First-principles data

1. Pb3Cd5S6Te2 (Cm), Se substituting for S (site 2 of 6), 1 in 12: DFT-r2SCAN lattice parameter a 29.77 angstrom, lattice parameter b 4.292 angstrom, lattice parameter c 7.307 angstrom, average distance from the impurity site to the 4 nearest atoms 2.708 angstrom, change in cell volume per atom 0.667 %
2. Ra2Si (Fm-3m), N atom occupying a Si lattice site, 1 in 8: DFT-r2SCAN lattice parameter a 8.079 angstrom, average distance from the impurity site to the 8 nearest atoms 3.344 angstrom, change in cell volume per atom -5.064 %
3. ScOBr, Ti substituting for Sc in a sheet, 1 in 8: DFT-HSE06 lattice parameter a 3.550 angstrom, lattice parameter b 3.925 angstrom, vertical distance between the top and bottom atoms 5.816 angstrom, average distance from the impurity site to the 4 nearest atoms 2.080 angstrom, areal strain based on area per atom -0.671 %
4. Zr2V3Ir (P63/mmc), Hf substituting for Zr, 25% Hf: DFT-r2SCAN lattice parameter a 5.180 angstrom, lattice parameter c 8.474 angstrom, average distance from the impurity site to the 16 nearest atoms 3.067 angstrom, change in cell volume per atom -0.560 %
5. RbCdCrCl6 (P312): DFT-HSE06 lattice parameter a 6.567 angstrom, lattice parameter c 7.303 angstrom
6. TiCuSn4 (P4/mcc), Zr atom occupying a Ti lattice site, 1 in 4: DFT-r2SCAN lattice parameter a 6.879 angstrom, lattice parameter c 5.441 angstrom, average distance from the impurity site to the 10 nearest atoms 2.970 angstrom, change in cell volume per atom 1.796 %
7. Al3B4N6As (R3m), Ge atom occupying a B lattice site (site 1 of 4), 25% Ge: DFT-r2SCAN lattice parameter a 3.003 angstrom, lattice parameter c 53.16 angstrom, average distance from the dopant site to its nearest neighbor 1.983 angstrom, change in cell volume per atom 10.26 %
8. Zr2NbCN2 (I4/mmm): DFT-r2SCAN lattice parameter a 3.209 angstrom, lattice parameter c 13.81 angstrom